Q: What does SevenNet-0 (machine-learned potential) give for Na2HOBr in P2_1/m?
A: The Hill-averaged shear modulus GH is 9.32 GPa, the aggregate Young's modulus Y (VRH) is 24.47 GPa, the ν (Hill average) is 0.312, the longitudinal sound velocity vl (polycrystalline) is 3.543 km/s, the vt (polycrystal) is 1.851 km/s and the ΘD (elastic) is 237.8 K.

Q: What does SevenNet-0 (machine-learned potential) give for Sn2SiGeO8 in I-4m2?
A: The Hill-averaged shear modulus GH is 77.69 GPa, the aggregate Young's modulus Y (VRH) is 204.3 GPa, the elastic stiffness c11 is 312.7 GPa, the elastic stiffness c12 is 71.66 GPa, the elastic stiffness c13 is 129.8 GPa and the elastic stiffness c33 is 395.6 GPa.

Q: What does MACE-MPA-0 (machine-learned potential) give for Cd7S5SeTe in R3m?
A: The Hill-averaged shear modulus GH is 24.30 GPa, the aggregate Young's modulus Y (VRH) is 64.43 GPa, the elastic stiffness c11 is 91.42 GPa, the elastic stiffness c12 is 47.77 GPa, the elastic stiffness c13 is 44.66 GPa and the elastic stiffness c33 is 96.93 GPa.

Q: What does PET-MAD-S 1.6+D3(BJ) (machine-learned potential) give for Mg2AsH in R-3m?
A: The Hill-averaged shear modulus GH is 22.08 GPa, the aggregate Young's modulus Y (VRH) is 56.94 GPa, the elastic stiffness c11 is 86.73 GPa, the elastic stiffness c12 is 20.04 GPa, the elastic stiffness c13 is 23.65 GPa and the elastic stiffness c33 is 99.15 GPa.

Task: estimate the PET-OMat-S (machine-learned potential) result for Y2ErAuZn2 in P-3m1.
Answer: Hill-averaged shear modulus GH 32.12 GPa, aggregate Young's modulus Y (VRH) 83.27 GPa, elastic stiffness c11 116.0 GPa, elastic stiffness c12 47.73 GPa, elastic stiffness c13 41.87 GPa and elastic stiffness c33 117.5 GPa

Task: estimate the MACE-MPA-0 (machine-learned potential) result for ScNbP2 in R-3m.
Answer: Hill-averaged shear modulus GH 87.22 GPa, aggregate Young's modulus Y (VRH) 209.5 GPa, elastic stiffness c11 229.3 GPa, elastic stiffness c12 41.08 GPa, elastic stiffness c13 75.48 GPa and elastic stiffness c33 209.8 GPa

Task: estimate the PET-OMAD-S (machine-learned potential) result for Sc2HfInC in P4/mmm.
Answer: Hill-averaged shear modulus GH 85.00 GPa, aggregate Young's modulus Y (VRH) 203.7 GPa, elastic stiffness c11 228.3 GPa, elastic stiffness c12 43.18 GPa, elastic stiffness c13 47.54 GPa and elastic stiffness c33 284.6 GPa

Q: What does MACE-MPA-0 (machine-learned potential) give for InAl4Sb5 in I-4?
A: The Hill-averaged shear modulus GH is 22.88 GPa, the aggregate Young's modulus Y (VRH) is 59.47 GPa, the elastic stiffness c11 is 75.06 GPa, the elastic stiffness c12 is 33.95 GPa, the elastic stiffness c13 is 39.51 GPa and the elastic stiffness c33 is 68.68 GPa.